Calculated properties

HSE06 predicts that Ti-site Mg in rutile (TiO2) (overall spin moment 1 μB when the defect charge is -1, 0 μB when it is -2) (remark: one charge is never the lowest (negative U); depends on the cell's size; from an extrapolated curve; such values missed their lab check) has a relaxation energy (charge -1, from the geometry of charge -2) of 1.29 eV and a Huang Rhys factor (charge -1, from the geometry of charge -2) of 39. r2SCAN gives O-site N in rutile GeO2 (overall spin moment 0 μB when the defect charge is +5, 1 μB when it is +4, metastable arrangement when it is +5) (remark: it has rearranged away from the named sites; the same atoms are lower as another defect; an unsure charge correction; one charge would lose its carrier to a band; from an extrapolated curve; such values missed their lab check) a relaxation energy (charge +5, from the geometry of charge +4) of 1.13 eV and a Huang Rhys factor (charge +5, from the geometry of charge +4) of 26. r2SCAN predicts that the vacancy–Ti complex (V_Si–Ti_Si) in 4H-SiC (hk configuration on Si sites, total magnetic moment 2 μ_B for q = -2 and 1 μ_B for q = -3) (remark: such values missed their lab check) has a relaxation energy (charge -2, from the geometry of charge -3) of 0.34 eV, a Huang Rhys factor (charge -2, from the geometry of charge -3) of 6.5, an effective phonon energy (charge -2, along the -2/-3 configuration coordinate) of 43 meV, a relaxation energy (charge -3, from the geometry of charge -2) of 0.31 eV, a Huang Rhys factor (charge -3, from the geometry of charge -2) of 5.9 and an effective phonon energy (charge -3, along the -2/-3 configuration coordinate) of 42 meV. DD-r2SCAN predicts that Se on a lattice site in cubic diamond (C) (overall spin moment 1 μB when the defect charge is -1, 0 μB when it is -2, metastable arrangement when it is -1) (remark: such values missed their lab check) has a relaxation energy (charge -1, from the geometry of charge -2) of 0.62 eV, a Huang Rhys factor (charge -1, from the geometry of charge -2) of 11, an effective phonon energy (charge -1, along the -1/-2 configuration coordinate) of 57 meV, a relaxation energy (charge -2, from the geometry of charge -1) of 0.70 eV, a Huang Rhys factor (charge -2, from the geometry of charge -1) of 13 and an effective phonon energy (charge -2, along the -1/-2 configuration coordinate) of 55 meV.